Simulation summary

formula & space group & method & result \\
\hline
Cu1 La1 Pd1 Si2 & I-4m2 & r2SCAN & absorptive part of the interband relative permittivity at 3 eV 11; absorptive part of the interband relative permittivity at 5 eV 8.7 \\
Ir2 Mg1 V1 & P4/mmm & r2SCAN & density of states at the Fermi level 0.58 per eV per atom \\
Ca1 Cu1 Ir1 & Imma & r2SCAN & μ_0M 0.070 T; spin polarization at the Fermi level 13 % \\
Bi1 Cl6 Fr2 Tl1 & P2_1/c & r2SCAN+rVV10 & electric field gradient (EFG) V_zz at francium nuclei 7.48 ×10²¹ V/m²; EFG asymmetry parameter η at the Fr site 0.53; electric field gradient (EFG) V_zz at thallium nuclei -1.22 ×10²¹ V/m²; EFG asymmetry parameter η at the Tl site 0.41; electric field gradient (EFG) V_zz at bismuth nuclei 0.78 ×10²¹ V/m²; EFG asymmetry parameter η at the Bi site 0.61 \\
Ga2 Sr1 Zn4 & Cmmm & r2SCAN & mean Bader charge on strontium atoms 1.34 e; mean Bader charge on zinc atoms -0.09 e; mean Bader charge on gallium atoms -0.48 e \\
Pd2 Zn1 & Pnma & r2SCAN & reflectivity (450 nm) 57 %; reflectivity (550 nm) 63 %; reflectivity (633 nm) 65 %; reflectivity (650 nm) 65 % \\
Au1 Co1 Mg2 N1 & P4/mmm & r2SCAN & absorptive part of the interband relative permittivity at 0.5 eV 10; absorptive part of the interband relative permittivity at 0.75 eV 8.2; absorptive part of the interband relative permittivity at 1 eV 24; absorptive part of the interband relative permittivity at 1.25 eV 47; absorptive part of the interband relative permittivity at 1.5 eV 33; absorptive part of the interband relative permittivity at 2 eV 19 \\
Ti6Sn5 & Immm & r2SCAN & B_0 108 GPa \\